Simulation summary

Q: What does HSE06 give for Cr2W3N5 (P-6m2)?
A: The density of states within about 0.4 eV of the Fermi energy is 0.566 states/eV per atom.

Task: estimate the r2SCAN result for Al substituting for Au (AlAu) in AuNiTe4 (P2/m) (sublattice concentration 1/4).
Answer: energy of substitution -0.58 eV

Task: estimate the PBEsol result for Co substituting for Ge in chalcopyrite ZnGeP2 (I-42d) (1 in 8) (remark: doubtful: the moment doesn't fit the electron count, so bands are partly filled on this k-mesh).
Answer: total spin moment ms of the cell 0.779 μB and maximum local spin moment 0.455 μB

Task: estimate the optPBE-vdW result for VNbW2O10 (P4mm) (remark: doubtful).
Answer: maximum local spin moment 0.710 μB

Q: What does vdW-DF2 give for AgCs2As (Cmcm)?
A: The calculated energy band gap is 0.67 eV.

Task: estimate the PBEsol result for ordered Hg0.6Zn0.4S (Cm) (remark: doubtful: the gap is so narrow that the bands may be inverted).
Answer: hole eff. mass (directional harmonic avg.) 0.107 m₀

Q: What does HSE06 give for K2MnF5 (P4/mmm) (remark: not the ground state)?
A: The magnetization M is 0.50 μB per atom.

Task: estimate the optB88-vdW result for a film with its surfaces parallel to the (101) planes of Ru3TaGe2 (ca. 11 Å thick, in the ordered crystal's own setting).
Answer: density of states within about 0.2 eV of the Fermi energy 0.555 states/eV per atom

Q: What does TASK give for a (110) film of FeSi (about 14 Å thick, with Ru for the outermost Fe)?
A: The workfunction is 4.67 eV.

Q: What does HSE06 give for MnZr2Hf3 (Cmmm) (remark: doubtful: it includes the strain energy of another functional's geometry)?
A: The enthalpy of formation is 0.19 eV/atom.

Q: What does BEEF-vdW give for Ni2Pt2CoMn (P2/m)?
A: The magnetization M is 1.21 μB per atom.

Q: What does HSE06 give for a (11-20) slab of AlCrZrC (P-6m2) (film 6.1 angstroms in thickness)?
A: The magnetization M is 0.63 μB per atom.